Q: What does r²SCAN on HSE06 geometries give for H(i)–v(N) in beta-Si3N4 (P6_3/m) (charge +1, spin 1/2, on the N site with 3 Si at a mean 1.73 Å, about Cs symmetry, nucleus: N with 3 Si at 1.69 to 1.74 Å, 3.16 Å from the atom with the most spin) (remark: this charge is never the stable one; in a test radical the isotropic part was over 25% off the all-electron value)?
A: The isotropic ¹⁴N hyperfine coupling a is 27.5 MHz and the axial ¹⁴N hyperfine coupling b (A∥ = a + 2b) is 4.13 MHz.